Task: estimate the the study of adsorption in HSE06+D4 (starting from r2SCAN's structures) result for the (0001) facet of Hf2CdSrO6 [R-3].
Answer: ΔE_ads of F (HSE06-D4) 2.26 eV

Task: estimate the the study of adsorption in HSE06+D4 (starting from r2SCAN's structures) result for the (10-10) facet of Be3SrO4 [P-62c].
Answer: ΔE_ads of F (HSE06-D4) 1.36 eV

Task: estimate the the study of adsorption in HSE06+D4 (starting from r2SCAN's structures) result for the (001) surface of BaAl2HfO6 [P-1].
Answer: ΔE_ads of F (HSE06-D4) 2.34 eV

Q: What does the study of adsorption in HSE06+D4 (starting from r2SCAN's structures) give for the (100) facet of GaScO3 [C2/m]?
A: The ΔE_ads of F (HSE06-D4) is 2.26 eV.

Task: estimate the the study of adsorption in HSE06+D4 (starting from r2SCAN's structures) result for the (0001) facet of HfCaO3 [R-3].
Answer: ΔE_ads of F (HSE06-D4) 1.69 eV